Compound & Space group & System & Functional & Theoretical band gap [eV] \\
\hline
AlCo$_{3}$Zr$_{2}$ & P6$_{3}$/mmc & (10$\bar{1}$0) facet, 13.1 Å film & HSE06 & 0.0 \\